Computed values

We ran r2SCAN meta-GGA on BiTl2Pd3 (P6/mmm, hexagonal) and found that its D_calc is 11.79 g cm⁻³, its decomposition energy ΔEd (compound minus competing phases) is 78 meV atom⁻¹, its cohesive energy is 3.30 eV per atom and its total density of states (TDOS) at EF is 0.60 per eV per atom.
When SnGeS2 (Pmn2_1, orthorhombic) is calculated with r2SCAN+rVV10, the D_calc is 4.67 g cm⁻³, the decomposition energy ΔEd (compound minus competing phases) is 24 meV atom⁻¹ and the cohesive energy is 3.81 eV per atom.
When BiSiF6 (R32, rhombohedral) is calculated with r2SCAN+rVV10, the D_calc is 6.19 g cm⁻³, the decomposition energy ΔEd (compound minus competing phases) is 194 meV atom⁻¹ and the cohesive energy is 4.41 eV per atom.
We ran r2SCAN+rVV10 on RbRh2Sb2 (I4/mmm) and found that its D_calc is 6.88 g cm⁻³, its decomposition energy ΔEd (compound minus competing phases) is -35 meV atom⁻¹, its cohesive energy is 4.15 eV per atom and its total density of states (TDOS) at EF is 0.32 per eV per atom.
We ran r2SCAN meta-GGA on Au2Ag2K3Se2 (P-3m1, trigonal) and found that its D_calc is 5.92 g cm⁻³, its decomposition energy ΔEd (compound minus competing phases) is 150 meV atom⁻¹, its cohesive energy is 2.87 eV per atom and its total density of states (TDOS) at EF is 0.06 per eV per atom.
We ran r2SCAN meta-GGA on Ca2CuZn2P3 (P63/mmc) and found that its D_calc is 4.07 g cm⁻³, its decomposition energy ΔEd (compound minus competing phases) is -1 meV atom⁻¹ and its cohesive energy is 3.55 eV per atom.
We ran DFT (PBEsol) on LiPdBe (P4/nmm) and found that its D_calc is 5.32 g cm⁻³ and its total density of states (TDOS) at EF is 0.25 per eV per atom.
We ran r2SCAN meta-GGA on CuRb3Si4 (Ama2, orthorhombic) and found that its D_calc is 2.83 g cm⁻³ and its cohesive energy is 3.18 eV per atom.